First-principles data

grattarolaite (Fe₃O₃(PO₄)); r2SCAN+U; formation energy -1.97 eV/atom